[DFT (r2SCAN)] PdPt5 (Cmmm): calculated band gap with spin-orbit coupling = 0.00 eV